formula  space group  system  theory  remark  result
Ti3O3N2  Cmcm  C on O's site, site 4c at 0 0.75 0.25, in equilibrium with the phases into which the crystal would decompose  r2SCAN with HSE06 band edges  further charges may be stable  defect formation energy at the valence band maximum (q = -2) 7.24 eV
ordered Hf0.75Zr0.25O2(001)  I-42m  top layer 2 O, then HfZr, from the bulk band edges  r²SCAN  -  ionisation energy 8.26 eV
B19 TiAu(100)  -  top layer TiAu, then TiAu  r²SCAN  -  scalar surface stress ½ Tr f (positive if tensile) 1.7 N/m
cubic dysprosium oxide  -  W_i  DD-RSH-CAM  further charges may be stable  ZPL of the conduction-band-to-defect transition (initial charge state +4) 4.00 eV; lattice relaxation energy for electron capture by the +4 charge state 1.21 eV; avg. phonon energy (e⁻ capture at q = +4) 62 meV; HR factor S, lower limit (e⁻ capture, charge state +4) 19.3; classical barrier for nonradiative electron capture in the +4 charge state 1.62 eV; emission peak energy for radiative electron capture in charge state +4 2.79 eV